DFT results

a-HfO<sub>2</sub> (6.7 OH/nm²), reaction O-H* + HfCl4 → O-HfCl3* + HCl at a full inhibitor layer of phenylphosphonic acid (bound by PhPO3H2 + OH* → PC6H5O3* + H* + H2O; 3.3 per nm²), less one molecule per cell,, cell footprint 1.19 nm² / optB88-vdW//r2SCAN+rVV10 (remark: not checked against measurements; one patch of a glass that a learned potential made) / ΔE, separated reactants → separated products -0.68 eV
TiN(111), with a full layer of O in the places of the next N, and H on one O in three, carrying the product of O-H* + Ru(tmm)(CO)3 → O-Ru(CO)3(tmm·H)*, reaction Ru(CO)3(tmm·H)* + H2 → RuH(CO)3* + tmm·H2, 0.93 nm² cell / r2SCAN+rVV10 (remark: not checked against measurements; the precursor's own reaction is doubtful; the reference surface relaxed to a lower form) / ΔE, separated reactants → separated products 0.98 eV / energy of the separated products relative to the separated reactants, with surface annealing -0.09 eV
bare Cu(111) surface, reaction Ru(tmm)(CO)3 → Ru(tmm)(CO)2* + CO* (Ru(tmm)(CO)3 = tricarbonyl(trimethylenemethane)ruthenium) at a full inhibitor layer of 1,3-diisopropylimidazol-2-ylidene (bound by IiPr → IiPr*; 1.3 per nm²), cell footprint 1.48 nm² / rev-vdW-DF2//r2SCAN+rVV10 (remark: not checked against measurements; the inhibitors move aside, over an unknown barrier) / reaction energy with the products still adsorbed, referenced to the separated reactants -0.05 eV
amorphous SiO2 with 4.1 OH per nm², reaction O-H* + NiCp2 → O-Ni(C5H5)* + CpH (NiCp2 = bis(cyclopentadienyl)nickel), 1.45 nm² cell / r2SCAN+rVV10 (remark: not checked against measurements; one patch of a glass that a learned potential made; the reference surface relaxed to a lower form; the slab has a lower form) / reaction energy with the products still adsorbed, referenced to the separated reactants -0.33 eV / ΔE, separated reactants → separated products 0.47 eV / energy of the separated products relative to the separated reactants, with surface annealing 0.27 eV / ΔE<sub>des</sub> (gaseous product) 0.80 eV
bare Ru(0001) surface, reaction Hf(NMe2)4 → C8H23HfN4* + H* (by C-H scission; Hf(NMe2)4 = tetrakis(dimethylamido)hafnium) at a full inhibitor layer of pentanenitrile (bound by BuCN → C5H8N* + ½ H2; 2.5 per nm²), less one molecule per cell,, cell footprint 1.57 nm² / rev-vdW-DF2//r2SCAN+rVV10 (remark: not checked against measurements; no path to this product was searched) / reaction energy with the products still adsorbed, referenced to the separated reactants -1.90 eV
bare Mo(110) surface, reaction MoO2Cl2 → MoOCl2* + O* at a full inhibitor layer of hexanethiol (bound by HexSH → C6H13S* + ½ H2; 5.9 per nm²), less one molecule per cell,, cell footprint 1.54 nm² / optB88-vdW//r2SCAN+rVV10 (remark: not checked against measurements; the inhibitors move aside, over an unknown barrier; the reference layer relaxed to a lower form) / reaction energy with the products still adsorbed, referenced to the separated reactants -3.67 eV
a-Si<sub>3</sub>N<sub>4</sub> surface bearing 4.3 NH<sub>2</sub> groups and 4.3 NH groups per nm², reaction C8H18O3P* + H* → C8H18 + HO3P* at a full inhibitor layer of octylphosphonic acid (bound by OctPO3H2 + NH2* → PC8H18O3* + NH3; 4.3 per nm²), cell footprint 1.16 nm² / ωB97M-V//r2SCAN+rVV10 (remark: r2SCAN+rVV10 missed its lab check on layers' densities and losses; its edge-sharing tetrahedra may be unusually reactive; one patch of a glass that a learned potential made; other bonds change too; the slab has a lower form) / energy change of reaction, with the products still adsorbed 2.62 eV / reaction energy to the separated products 3.31 eV / ΔE<sub>des</sub> (gaseous product) 0.69 eV
Si(100)-(2×1) with one Si–OH and one Si–H per dimer and all Si–OH sites along the same edge of the row, reaction Si-H* + Ru(dmbd)(CO)3 → Si-Ru(CO)3(dmbd·H)* (Ru(dmbd)(CO)3 = tricarbonyl(2,3-dimethylbutadiene)ruthenium), cell footprint 1.18 nm² / ωB97M-V//r2SCAN+rVV10 (remark: not checked against measurements) / reaction energy with the products still adsorbed, referenced to the separated reactants -0.52 eV
bare W(110) surface, reaction Mo(cht)(CO)3 → C10H7MoO3* + H* (by C-H scission; Mo(cht)(CO)3 = tricarbonyl(cycloheptatriene)molybdenum) at a full inhibitor layer of ethanol (bound by EtOH → C2H5O* + ½ H2; 6.7 per nm²), cell footprint 1.48 nm² / r2SCAN+rVV10 (remark: not checked against measurements; a product has no bond to the surface, and might desorb; the inhibitors move aside, over an unknown barrier) / reaction energy with the products still adsorbed, referenced to the separated reactants 0.45 eV
amorphous MoO3 with 4.1 OH per nm² (a model of molybdenum's native oxide), reaction Ru(tmm)(CO)3 → Ru(tmm)(CO)2* + CO (Ru(tmm)(CO)3 = tricarbonyl(trimethylenemethane)ruthenium) at a full inhibitor layer of ethanol (bound by EtOH + OH* → C2H5O* + H2O; 3.4 per nm²), 1.46 nm² cell / HSE06-D3(BJ)//r2SCAN+rVV10 (remark: not checked against measurements; a structure isn't fully relaxed; one patch of a glass that a learned potential made) / reaction energy with the products still adsorbed, referenced to the separated reactants 0.62 eV / ΔE, separated reactants → separated products 0.77 eV
wurtzite-phase ZnO(0001) hydroxylated to a coverage of 5.6 bridge-bonded OH per nm², reaction MoCl5 → MoCl3* + Cl* + Cl* (in which further bonds part too), cell footprint 1.08 nm² / rev-vdW-DF2//r2SCAN+rVV10 (remark: not checked against measurements; other bonds change too; the polar slab has an unscreened field) / annealed-surface reaction energy, separated reactants to adsorbed products -5.32 eV
bare TiC(100), reaction RuO4 → RuO2* + O* + O*, 1.21 nm² cell / rev-vdW-DF2//r2SCAN+rVV10 (remark: not checked against measurements; the path was followed in a higher electronic state) / reaction energy with the products still adsorbed, referenced to the separated reactants -5.21 eV
Si<sub>0.5</sub>Ge<sub>0.5</sub>(100) with OH on each dimer's Si and H on its Ge, on alternate sides of the row, reaction O-H* + HfCl4 → O-HfCl3* + HCl, cell footprint 1.22 nm² / ωB97M-V//r2SCAN+rVV10 (remark: not checked against measurements; one random arrangement of the alloy) / reaction energy with the products still adsorbed, referenced to the separated reactants -0.88 eV / ΔE, separated reactants → separated products -0.45 eV / ΔE<sub>des</sub> (gaseous product) 0.44 eV